{"compound": "MgCdZn2Se4", "space_group": "Pmm2", "method": "GGA-PBEsol", "remark": "doubtful", "ε(0)": 9.7}
{"compound": "Zr4RuAlN2", "space_group": "No. 187", "method": "GGA-PBEsol", "incompressibility [GPa]": 175}